Computed values

## orthorhombic InB2AlP4 (#38), [001] axis strained by +2%, remaining dimensions unchanged
DFT-PBEsol results
remark: doubtful: the gap is so narrow that the bands may be inverted
hole mass (harmonic mean over directions): 0.266 m_e

## tetragonal MgLu2TiO6 (#123)
DFT-PBE results
calculated smallest direct gap: 2.526 eV

## tetragonal ZrHfO4 (#119)
r2SCAN+rVV10 results
calculated band gap: 4.6 eV

## zinc-blende CdS (F-43m)
AM05 results
calculated band gap: 1.3 eV
expt.: band gap 2.42 eV (sphalerite, 298 K)

## trigonal AgInPCl (#156), (10-10) biaxial strain, ε = +3%
PET-OMAD-S+D3(BJ) (machine-learned potential) results
volume: 26 Å³/atom

## monoclinic ScInN2 (#12)
DFT-PBE results
mean electron effective mass: 0.45 m_e

## perovskite-type LaRh3B
DFT-PBEsol results
lowest optical phonon at the zone centre (negative if imaginary): 97.34 cm⁻¹

## cubic aluminium fluoride, -1.5% uniaxial deformation along [001]
GW (G0W0 from LDA) results
calculated smallest direct gap: 13.46 eV
expt.: unstrained AlF3 (R-3c): band gap 11.0 eV (approximate value)

## InGaAl2O6 (R3), at 2.5 GPa
DFT-PBEsol results
hole mass (harmonic mean over directions): 1.782 m_e

## orthorhombic NbW (#65), +1.5% uniaxial deformation along [010]
DFT-PBE results
calculated band gap: 0.0 eV

## rhombohedral Sn3GeSi (#160)
LAK results
remark: doubtful: it includes the strain energy of another functional's geometry
formation energy: 0.1 eV/atom

## 6H-silicon carbide (#186), P63mc starting geometry
DFT-PBE results
energy relative to the zinc blende structure: 0.51 meV/atom

## monoclinic Ba2Ni5Ge4 (#12), (010) biaxial strain, ε = -0.8%
PET-OMat-S (machine-learned potential) results
volume: 19 Å³/atom

## hexagonal ZnGeN2 (zinc germanium nitride) (#187)
PBE+D3(BJ) results
density: 5.332 g/cm³
mean distance to the nearest neighbour: 1.879 Å
lattice constant a: 3.254 Å
lattice constant c: 5.638 Å
mean distance from the Ge site to its 3 nearest neighbours: 1.879 Å

## tetragonal Ba2ZrTiO6 (#123), -1.5% uniaxial deformation along [110]
revTPSS results
mean electron effective mass: 0.68 m_e

## Hf2ZrTiO8 (Pmm2)
DFT (LDA) results
mean electron effective mass: 1.30 m_e

## monoclinic HfTiCl8 (#3)
PET-MAD-S 1.6+D3(BJ) (machine-learned potential) results
lowest optical phonon at the zone centre (negative if imaginary): 43.51 cm⁻¹

## monoclinic TiMo2SnS8 (#12), +1.5% uniaxial deformation along [100]
DFT (r2SCAN) results
calculated band gap: 0.0 eV

## tetragonal Ta3Si5C8 (#81)
DFT (LDA) results
formation energy: 0.1 eV/atom

## altaite (lead telluride), under 0.5 GPa
DFT-PBEsol results
calculated band gap: 0.6 eV
expt.: PbTe (Fm-3m) at ambient pressure: band gap 0.3 eV (approximate)

## cubic Ni2ZnPb (#225)
revPBE results
density of states within about 0.2 eV of the Fermi level: 0.605 states/eV per atom
mean Fermi velocity: 5.317 10⁵ m/s

## rhombohedral BiAlO3 (#160), (0001) biaxial strain, ε = -3%
PW91 results
mean electron effective mass: 0.30 m_e

## BaSrHf2O6 (Imm2), +3.38% shear strain between [100] and [010]
DFT-PBEsol results
calculated smallest direct gap: 3.797 eV

## monoclinic Ag4SiCO6 (#5)
DFT-PBE results
volume: 16 Å³/atom

## orthorhombic platinum silicide (#62), under 12 GPa
DFT-PBEsol results
lowest optical phonon at the zone centre (negative if imaginary): 35.01 cm⁻¹

## cubic BaCa (#221)
DFT-PBEsol results
volume: 49 Å³/atom

## trigonal HgZnSSe (#156), (10-10) biaxial strain, ε = -1.2%
MACE-MPA-0 (machine-learned potential) results
energy relative to the unstrained cell: 1.948 meV/atom
mean in-plane stress, positive in tension: -1.021 GPa

## orthorhombic TaCrH (#38)
DFT-PBE results
volume: 11 Å³/atom

## MgAs2O6 (P42/mnm)
DFT-PBE results
calculated band gap: 0.5 eV

## rhombohedral NaLiTaNbO6 (#146), (0001) biaxial strain, ε = -0.8%
DFT-PBE results
volume: 12 Å³/atom

## rhombohedral Li2NbBiO6 (#146), +2% uniaxial deformation along [0001]
LAK results
calculated band gap: 2.1 eV

## orthorhombic In2BN3 (#36)
DFT-PBE results
mean electron effective mass: 0.15 m_e